Calculated properties

4H-silicon carbide, O–Mg defect pair (O_C–Mg_Si), in its lowest form at each charge by DD-r2SCAN (remark: not checked against measurements) => lowest principal value of the elastic dipole (positive if it expands the crystal) (charge +1, Fermi level at the valence band top) 2.0 eV, middle principal value of the elastic dipole (positive if it expands the crystal) (charge +1, Fermi level at the valence band top) 4.7 eV, highest principal value of the elastic dipole (positive if it expands the crystal) (charge +1, Fermi level at the valence band top) 11.4 eV
reaction Ti(N(CH3)2)4(g) + SiH2Cl2(g) → Ti(N(CH3)2)3(SiHCl2)(g) + HN(CH3)2(g) by transition-state theory with Eckart tunneling on PW6B95-D3(BJ)//ωB97X-D3(BJ) (remark: not checked against measurements; part of the path wasn't followed, so the barrier may be higher) => log10 of the rate constant in cm³ molecule⁻¹ s⁻¹ (100 °C, high-pressure limit) -24.5, log10 of the rate constant in cm³ molecule⁻¹ s⁻¹ (200 °C, high-pressure limit) -22.7, log10 of the rate constant in cm³ molecule⁻¹ s⁻¹ (300 °C, high-pressure limit) -21.4, log10 of the rate constant in cm³ molecule⁻¹ s⁻¹ (400 °C, high-pressure limit) -20.5
Te-doped AlAs (F-43m, 6.8×10²⁰ cm⁻³, 3.12% of As sites substituted), periodic array of neutral dopants, at the undoped r2SCAN lattice, no spin-orbit coupling by TASK on r2SCAN geometries (remark: the same calculation in HSE06 missed its lab check) => calculated change in the band gap on doping (between the host-like band edges) -0.041 eV
HfO2 (space group Pca21), Si on Hf's site next to interstitial H, charge 0, spin 1/2, about C1 symmetry, nucleus: Si with 3 O at 1.64 to 1.66 Å and 1 H at 1.88 Å, part of the defect and with the most spin by r2SCAN on HSE06 geometries (remark: this charge is never the stable one; the electron may be partly the host's own; the isotropic part lacks core polarization) => isotropic ²⁹Si hyperfine coupling a -1114 MHz, axial ²⁹Si hyperfine coupling b (A∥ = a + 2b) -55.7 MHz
Y2O3(111) (bixbyite phase, fluorinated, 3.1 μ-F/nm²) + 3.1 adsorbed HF/nm², 1.94 nm² cell by r2SCAN+rVV10 (remark: a rebuilt layer, which a real surface needn't reach) => number of broken back bonds in the cell 2
In0.5Ga0.5As(110) (clean surface), N atom (bonded to 3 H, and to Ga of the surface) of intact adsorbed NH3, coverage 0.69 per nm² by PBEsol ΔSCF on r2SCAN+rVV10 geometries (remark: its lab check passed, but had no case like this; the alloy is an ordered stand-in) => core-level N 1s binding energy (from the vacuum level of the adsorbate-free surface, calibrated to one measured line) 405.18 eV
ordered Hf0.5Zr0.5O2 (space group P21), Pd-on-Zr substitution, an ordered alloy by r2SCAN (remark: the spin is unsure) => local moment on the Pd atom (charge +3, in its PAW sphere) 0.14 μB, local moment on the Pd atom (charge -1, in its PAW sphere) 0.62 μB, local moment on the Pd atom (charge -3, in its PAW sphere) 0.79 μB
glassy Ga2O3, O atom (bonded to 3 Ga; 2.38 Å from the defect) at an O vacancy (charge 0; the missing O was bonded to 4 Ga; nearest metals Ga at 1.2 Å, Ga at 1.7 Å, Ga at 2.2 Å, Ga at 2.5 Å and Ga at 3.5 Å) by r2SCAN (remark: not checked against measurements; a learned potential made the glass; with the core hole its sign may differ) => initial-state O 1s binding-energy shift (relative to its element's mean in the defect-free film) 0.13 eV, initial-state O 1s binding-energy shift (relative to the same atom without the defect) 0.42 eV
Ta2Si (ditantalum silicide) (space group I4/mcm), free-standing (110) nanofilm (thickness 0.73 nm), 7 atomic layers, both faces Ta-terminated and cut 0.75 Å above the next Si layer, 300 K, current along [001] by RPBE on rescaled r2SCAN geometries (remark: not checked against measurements) => ballistic conductance per width (Fermi level shifted by -0.2 eV) 5.12 G₀/nm, ballistic conductance per width (Fermi level shifted by -0.1 eV) 5.42 G₀/nm, ballistic conductance per width (Fermi level shifted by +0.1 eV) 6.44 G₀/nm, ballistic conductance per width (Fermi level shifted by +0.2 eV) 5.99 G₀/nm
MoOBr/Si-terminated Mo3Si(110) with an O precoverage of 8.9 nm⁻², 1.35 nm² cell by rev-vdW-DF2 (remark: this method missed its lab check on clean surfaces; the surface itself rearranges; the layer has a lower arrangement that the search missed) => adsorption energy (negative if bound) -4.96 eV
otherwise H-covered Si(001)-2×1, with its top layer of Ge, band of the wag of SiH2 bonded to two Ge (one mode per cell) at the reacting site before the step SiH2* → Si* + H2(g) (bridging the two atoms of one dimer (Ge and Ge)), 2.4 nm² cell by PBEsol (remark: not checked against measurements) => infrared intensity (per cell, field normal to the surface) 0.0 km/mol
β-Si3N4(0001) with NH2 and NH coverages of 6.0 and 6.0 nm⁻², one impact of a neutral 25 eV Ar atom, incident along the normal, aimed at a point 0.1 Å from the highest Si atom, on a line that passes 0.52 Å from H 0.9 Å above the top and 0.98 Å from N at the top, slab at 0 K, at the moment of the greatest force on the projectile by r2SCAN molecular dynamics (remark: one trajectory, not a mean) => force on the projectile 15.5 eV/Å, distance from the projectile to the nearest Si atom 1.89 Å, depth of the projectile (below the host's highest atom, negative above it) 0.00 Å, kinetic energy of the projectile 2.87 eV
amorphous indium gallium zinc oxide with an atomic ratio of In:Ga:Zn = 2:1:3, O atom (neighbours Zn at 1.95 Å (which has 4 O), Zn at 1.96 Å (4 O), Zn at 1.96 Å (4 O), In at 2.39 Å (6 O)), defect-free, quenched sample 3, 1 eV broadening, energy scale calibrated to ZnO's measured peak by r2SCAN with half a core hole (remark: such values missed their lab check; a learned potential made the glass) => onset of the O K-edge absorption (where the cross-section reaches 0.25 Mb) 531.52 eV, centroid of the O K-edge absorption (over 528 to 548 eV) 538.70 eV, peak energy of the O K-edge absorption (1st of 3 peaks) 534.4 eV, peak energy of the O K-edge absorption (2nd of 3 peaks) 538.1 eV, peak energy of the O K-edge absorption (3rd of 3 peaks) 545.5 eV
silicon dangling bond back-bonded to three silicon atoms near the interface of HfSiO4 with Si(001), 0.6 Å into the Si from interface 1, the upper (001) face of Si against HfSiO4, total charge 0, reaction: Si-H + HCl → Si-Cl + H2 by r2SCAN+rVV10 (remark: one path at one site in one model; not checked against measurements) => energy of the initial state relative to the neutral passivated site alone and HCl in the gas 0.42 eV, energy of the transition state relative to the neutral passivated site alone and HCl in the gas 0.83 eV, energy of the final state relative to the neutral passivated site alone and HCl in the gas -0.35 eV, reaction energy from separated reactants to separated products -0.37 eV
the reaction cyclo[CH2CH2CH2CH2CH2CH2]* → cyclo[CH2CH2CH2CH2CH2CH]* + H* on Al/Ru-terminated RuAl(110) by r2SCAN+rVV10//rev-vdW-DF2 (remark: the same calculation in rev-vdW-DF2 missed its lab check; the slab's lower magnetic state isn't used) => activation barrier from the adsorbed reactant 0.68 eV, energy of the transition state relative to the gas-phase reactant -0.17 eV
gas-phase reaction SiMe3(NMe2) + HF → SiMe3F + HNMe2 by transition-state theory on r2SCAN-D4//PBE0-D3(BJ) (remark: not checked against measurements; the barrier from the reactants' complex may be much higher) => log10 of the rate per molecule in s⁻¹ under 100 Pa of the co-reactant (200 °C) 1.4, log10 of the rate per molecule in s⁻¹ under 100 Pa of the co-reactant (300 °C) 1.5, log10 of the rate per molecule in s⁻¹ under 100 Pa of the co-reactant (400 °C) 1.5
bare WC(0001), ending in W, ordered monolayer of the thiol C12H26S (R-SH → RS* + ½ H2, R = dodecyl), 3.9 molecules per nm², 2 per cell by r2SCAN+rVV10 on rev-vdW-DF2 geometries (remark: this kind of calculation missed its lab check; such changes were mostly too negative) => change in work function on coating -2.40 eV
Zn(C2H5)F adsorbed on Pt(111) by optB88-vdW//rev-vdW-DF2 (remark: the same calculation in rev-vdW-DF2 missed its lab check on binding energies) => harmonic free energy of adsorption at 10 Pa (200 °C) -0.03 eV, harmonic free energy of adsorption at 10 Pa (300 °C) 0.21 eV, harmonic free energy of adsorption at 10 Pa (400 °C) 0.45 eV
Al3Zr (zirconium trialuminide) (space group Pm-3m), vacancy–N defect pair (Va_Zr–N_i) by r2SCAN + defect scattering theory (remark: not checked against measurements) => residual resistivity in the dilute limit 20.5 μΩ cm per at.%
TaAl3 (tantalum trialuminide) (space group I4/mmm), D022 structure, in biaxial tension in (001), equal strains in the plane, free along its normal by PBEsol => mean in-plane true stress (at 0.8% biaxial strain) 2.59 GPa, mean in-plane true stress (at 2% biaxial strain) 6.09 GPa, mean in-plane true stress (at 4% biaxial strain) 11.0 GPa, mean in-plane true stress (at 6% biaxial strain) 14.8 GPa, mean in-plane true stress (at 8% biaxial strain) 17.7 GPa, mean in-plane true stress (at 10% biaxial strain) 19.8 GPa
amorphous Ga-Zn-O with Ga:Zn = 1:2, O atom (neighbours Ga at 1.84 Å (which has 4 O), Zn at 1.96 Å (4 O), Zn at 2.02 Å (4 O), Ga at 2.12 Å (4 O); 2.95 Å from the defect) at an O vacancy holding one H (charge +1; as H on metal; the missing O was bonded to 2 Ga and 1 Zn; nearest metals Zn at 1.9 Å, Ga at 2.0 Å, Ga at 2.4 Å, Zn at 3.2 Å and Ga at 3.3 Å) by LAK on r2SCAN geometries (remark: such values missed their lab check; a learned potential made the glass) => quadrupole coupling C_Q of ¹⁷O -1.66 MHz, field-gradient asymmetry η 0.65
surface reaction TaH3(a) → TaH2(a) + H(a) on the N termination of ε-TaN(10-11) by harmonic transition-state theory on optB88-vdW//rev-vdW-DF2 (remark: the same calculation in rev-vdW-DF2 missed its lab check on barriers) => log10 of the forward rate constant in s⁻¹ (200 °C) 6.7, log10 of the forward rate constant in s⁻¹ (300 °C) 7.7, log10 of the forward rate constant in s⁻¹ (400 °C) 8.5, log10 of the backward rate constant in s⁻¹ (300 °C, per site at unit coverages) 6.0
SiH2(NHtBu)2 adsorbed on bare Cu2O(111), coverage 0.81 per nm², reacted: split into SiC8H21N2 (on Cu and O) and OH (with O from the surface, unbound), 1 Si-H bond opened by HSE06-D3//r2SCAN+rVV10 (remark: not checked against measurements; other products may be lower) => reactive adsorption energy from the gas (negative if exothermic) -3.23 eV
freestanding (111)-oriented ZrO2 thin film 6 cation layers thick, cut from the ferroelectric orthorhombic Pca2_1 phase, polar axis c, with 1 × (OH⁻ added on the positive face and H⁺ added on the negative face), doped with 2 Y for Zr and 1 O vacancy per 46 Å² cell, dopants in the middle layers by PBEsol on r2SCAN+rVV10 geometries (remark: not checked against measurements; sensitive to the arrangement of H; its sign can depend on which middle layer the dopants took) => change on doping in the vacuum-level step (polarization's positive face minus polarization's negative face) 0.56 eV
breaking of the Sc-O bond in a cluster model of Sc2O3, ScCl2(H2O)-OSc(OH)2(H2O), on reaction with F⁻ in the aqueous phase, 3 further explicit waters, etchant at 1 mol/L, an alternative to the lowest path found, a path on which the metal first binds the new group by LC-ωPBE-D3(BJ)/SMD//B3LYP-D4 (remark: this method missed its lab check; the metal has fewer neighbors than in many solids, so may react far more easily than its film; the metal may hold too few waters; ωB97M-V's barriers on metals are below measured ones; forms with a further bridge, which can be much lower, were left out) => Gibbs energy barrier at 25 °C (largest rise from the reactants or any minimum reached first) 52.9 kJ/mol
amorphous In-Ga-O with In:Ga = 2:1, Ga atom (bonded to 4 O at 1.80 to 1.88 Å), defect-free, quenched sample 3 by r2SCAN with semicore states (remark: such values missed their lab check; a learned potential made the glass) => quadrupole coupling C_Q of ⁷¹Ga 24.5 MHz
α-aluminum oxide (space group R-3c), Ge-on-Al substitution, net spin 1 μB at charge 0 and 0 μB at charge -1 by HSE06 (remark: one charge is never the lowest (negative U)) => transition level above valence band (0/-1) 5.26 eV, transition level below conduction band (0/-1) 2.85 eV
amorphous indium gallium zinc oxide with an atomic ratio of In:Ga:Zn = 5:1:6, O atom (bonded to 2 In and 2 Zn; 3.17 Å from the defect) at an O vacancy (charge 0; the missing O was bonded to 3 In and 1 Zn; nearest metals Zn at 1.6 Å, In at 2.1 Å, In at 2.3 Å, In at 2.8 Å and In at 2.9 Å) by r2SCAN (remark: such values missed their lab check; a learned potential made the glass) => quadrupole coupling C_Q of ¹⁷O 2.14 MHz, field-gradient asymmetry η 0.57
amorphous In-Ga-Zn oxide (In:Ga:Zn = 1:1:2), Zn atom (bonded to 3 O; to 4 O without the defect; 2.57 Å from the defect) at an O vacancy with one H 4.3 Å away (charge -1; as H on metal; the missing O was bonded to 2 In and 2 Zn; the metals nearest to the vacant site are In at 1.7 Å, Zn at 1.9 Å, Zn at 2.0 Å, Zn at 2.6 Å and Zn at 3.3 Å) by HSE06 on r2SCAN geometries (remark: such values missed their lab check; a learned potential made the glass; it may ionize in a larger cell; metals trap two of the electrons, and in HSE06 such forms are almost never as stable as charge +1; includes a lasting rearrangement of the glass) => quadrupole coupling C_Q of ⁶⁷Zn 56.5 MHz
SiH3CH3* → SiH2CH3* + H* step on Ni/Si-terminated NiSi(111) carrying 1.3 preadsorbed N,N'-diisopropylacetamidinate (iPr-amd) ligands per nm², 1.54 nm² cell, iPr-amd: N,N'-diisopropylacetamidinate by RPBE//rev-vdW-DF2 (remark: only an estimate, as no saddle converged; the clean surface's cell may differ in width) => energy of the transition state less that on the clean surface, both relative to the gas 0.61 eV
La-substituted rutile TiO2 (8-f.u. supercell, 2 La_Ti, 1 oxygen vacancy), lowest arrangement found, (110) film at 0% biaxial strain, space group P1, the ideal rutile cell's axes a ≤ b by r2SCAN+rVV10 (remark: this method missed its lab check; the rutile cell is partly reconstructed; for one orientation of the dopants; r2SCAN+rVV10 missed a lab check of how strain shifts anatase's soft mode; undoped rutile TiO2 comes out much too soft) => soft-mode frequency along c 208 cm-1, soft-mode share of the ionic permittivity along c 0.12
SnF4(001), ligand transfer F* + Ga(CH3)3 → CH3* + GaF(CH3)2, which hands CH3 to a top Sn atom (originally bonded to 6 F), 1.65 nm² cell by HSE06-D3(BJ)//r2SCAN+rVV10 (remark: not checked against measurements) => reaction energy (from the separated reactants to the separated products) -1.31 eV, reaction energy (from the separated reactants to the adsorbed products, before desorption) -2.19 eV, desorption energy of the gaseous product 0.88 eV